Crystal & Case & Theory & Remark & Result \\
\hline
indium gallium oxide (amorphous, 1 In per 5 Ga) & O atom (bonded to 1 In and 2 Ga; 3.24 Å from the defect) at an O vacancy holding two H (charge 0; as two H on metals; the missing O was bonded to 3 Ga; nearest metals Ga at 1.9 Å, Ga at 1.9 Å, Ga at 2.1 Å, Ga at 3.1 Å and Ga at 3.6 Å) & HSE06 on r2SCAN geometries & such values missed their lab check; a learned potential made the glass & ¹⁷O quadrupole coupling C_Q (eQV_zz/h) 5.72 MHz \\
amorphous mixed oxide of indium, gallium and zinc in the atomic proportions 1:1:4 & O atom (bonded to 2 Ga and 1 Zn at 1.84 to 1.95 Å), defect-free, quenched sample 5 & r2SCAN with semicore states & such values missed their lab check; a learned potential made the glass; the sign means little, as η is near 1 & ¹⁷O quadrupole coupling C_Q (eQV_zz/h) 5.36 MHz \\
amorphous mixed oxide of indium, gallium and zinc in the atomic proportions 3:2:1 & O atom (bonded to 3 In; to 4 In without the defect; 3.88 Å from the defect) at interstitial H (charge -1; as a hydroxyl; nearest metals In at 2.6 Å, Ga at 2.6 Å, In at 2.6 Å, In at 2.6 Å and Ga at 2.9 Å) & r2SCAN & such values missed their lab check; a learned potential made the glass; it may ionize in a larger cell; metals trap two of the electrons, and in HSE06 such forms are almost never as stable as charge +1 & ¹⁷O quadrupole coupling C_Q (eQV_zz/h) 3.79 MHz; ηQ 0.31 \\
indium zinc oxide (amorphous, 2 In per 1 Zn) & O atom (neighbours Zn at 2.13 Å (which has 4 O), In at 2.16 Å (6 O), In at 2.16 Å (5 O), In at 2.24 Å (6 O); 1.73 Å from the defect) at an O vacancy (charge +2; the missing O was bonded to 3 In and 1 Zn; nearest metals Zn at 2.0 Å, In at 2.4 Å, In at 2.5 Å, In at 2.6 Å and In at 3.3 Å) & r2SCAN & such values missed their lab check; a learned potential made the glass & ¹⁷O quadrupole coupling C_Q (eQV_zz/h) 2.55 MHz; ηQ 0.33 \\